With hybrid DFT (HSE06), we obtain for a defect pair of substitutional Si on the Ga site and the N self-interstitial in wurtzite GaN (charge +1, spin 1/2, about Cs symmetry, nucleus: Ga with 4 N at 1.96 Å, 2.9 Å from the atom with the most spin) (remark: the sign means little, as η is near 1) a CQ(⁶⁹Ga) of 4.03 MHz and an asymmetry parameter of the electric-field-gradient (EFG) tensor of 0.98.

With PBEsol on HSE06 geometries, we obtain for Be on Ga's site next to interstitial Li in β-Ga2O3 (C2/m) (charge +1, spin 1/2, on the Ga site with 4 O at a mean 1.84 Å, about Cs symmetry, nucleus: Ga with 4 O at 1.82 to 1.89 Å, 4.25 Å from the atom with the most spin, mean of 2 alike) a CQ(⁶⁹Ga) of 19.2 MHz and a N↑ − N↓ in the atom's Voronoi cell of 0.001 electrons.